Calculated properties

Calculations on ordered Cd0.8Mg0.2Se0.1S0.1Te0.8 (P1) with PBEsol0 (remark: doubtful: it includes the strain energy of another functional's geometry) yield an energy of mixing ΔE_mix (reference states: Cd4MgSTe4 and Cd4MgSeTe4, both in space group Cm) of 0.062 meV atom⁻¹.